Calculated properties

formula; space group; case; theory; result; lab value
Ni2Mo3O8; P6_3mc; ion: Cu, by: interstitial, directions: 1; r²SCAN (on a learned potential's structures, which DFT didn't relax again where its forces were small, with any size correction from that potential's own relaxations); interstitial Cu migration barrier along the lowest-energy path 0.854 eV; -
LaSc7Cr8Te8O48; P-1; -; r²SCAN+U; average volume per atom 11.5 A^3/atom; -
SnSi2O6(110) slab; C2/c; -; r²SCAN; IP 7.58 eV; -
CaYb2O4; Pnma; -; r²SCAN; bulk modulus B0 120 GPa; -
dhcp lanthanum metal; P6_3/mmc; -; r²SCAN+rVV10; "G-modulus 13 GPa; E 34 GPa"; shear modulus 14.9 GPa (dhcp), Young's modulus 37.9 GPa
ordered GaTe0.5S0.5; P3m1; -; rev-vdW-DF2; calculated bandgap energy 0.75 eV; -
Sc15RhC8; P3m1; -; r²SCAN; "density 3.44 g cm⁻³; energy relative to competing phases 132 meV per atom; cohesive energy per atom 5.79 eV per atom; electronic density of states at the Fermi level N(EF) 0.33 per eV per atom"; -
Cu4AuZn; C2/m; -; r²SCAN; "density 11.13 g cm⁻³; energy relative to competing phases 11 meV per atom; cohesive energy per atom 3.47 eV per atom; electronic density of states at the Fermi level N(EF) 0.27 per eV per atom"; -
AgSn7Ge16O48; C2; -; r²SCAN; average volume per atom 13.2 A^3/atom; -
PbSn7(110) slab; P-43m; -; r²SCAN; γ_surf 0.66 J/m^2; -
Th2Rh2Hg; P4/mbm; -; r²SCAN; average volume per atom 22.6 A^3/atom; -
Ba2ZnSe3; Pnma; -; r²SCAN+rVV10; "Eb (hydrogenic donor) 62.7 meV; effective donor Bohr radius aD 9.5 Å; static relative permittivity εr screening a point charge 12.3"; -